{"formula": "Rb2NiAs2", "sg": "Cmcm", "xc": "HSE06 hybrid DFT", "calculated band gap [eV]": 1.5}
{"formula": "Li3S2", "sg": "R-3", "xc": "r2SCAN meta-GGA", "calculated band gap [eV]": 2.4}
{"formula": "AlBeZnLiO4", "sg": "I-4", "xc": "HSE06 hybrid DFT", "calculated band gap [eV]": 5.7}
{"formula": "GdO", "sg": "P4/mmm", "xc": "r2SCAN meta-GGA", "calculated band gap [eV]": 0.0}